Calculated properties

| Compound | Symmetry | System | Method | Remark | Result |
|---|---|---|---|---|---|
| ThCr2Si2-type BaRu2As2 | - | - | PBEsol | - | DOS near E_F (about ±0.2 eV) 0.361 states/eV per atom |
| In2Te2S | Cm, no. 8 | - | LDA | - | DOS near E_F (about ±0.2 eV) 0.133 states/eV per atom |
| AgAl3 | - | (11-20)-oriented slab, ~10 Å thick, outermost Ag replaced by Hg | r²SCAN | - | DOS near E_F (about ±0.2 eV) 0.411 states/eV per atom |
| (1 0 1) Mn2B surface | I4/mcm, no. 140 | d_slab = 6.4 Å | r²SCAN | doubtful | DOS near E_F (about ±0.2 eV) 1.217 states/eV per atom |
| D024 TiPd3 | P63/mmc | (0001) surface, 6.8 Å film | PBE | - | DOS near E_F (about ±0.2 eV) 0.496 states/eV per atom |
| (1 1 0) α-Fe surface | - | d_slab = 9.9 Å | PBEsol | - | DOS near E_F (about ±0.2 eV) 1.151 states/eV per atom; spin polarization P close to the Fermi level 21.54 %; maximum local spin moment 2.431 μB |
| WPb2 | P6222 | (0001) surface, 10.2 Å film | PBE | - | DOS near E_F (about ±0.2 eV) 0.911 states/eV per atom |
| HfCoSi | - | (110)-oriented slab, approximately 8 Å thick, indexed in the ordered unit cell, with Pt on the outermost Co sites | PBEsol | - | DOS near E_F (about ±0.2 eV) 0.768 states/eV per atom |